## monoclinic HfO2 (P21/c), Al on Hf's site next to Al on Hf's site, charge -1, spin 1/2, about C1 symmetry, nucleus: Hf with 7 O at 2.09 to 2.24 Å, 3.38 Å from the atom with the most spin
PBEsol on HSE06 geometries results
remark: this charge is never the stable one; the isotropic part lacks core polarization
¹⁷⁷Hf isotropic hyperfine parameter a_iso: -5.48 MHz
¹⁷⁷Hf anisotropic hyperfine parameter b (A∥ = a + 2b): -0.24 MHz